Computed values

PuOTe [P4/nmm] was studied in r2SCAN meta-GGA, where its cell volume per atom equals 20 Å³/atom.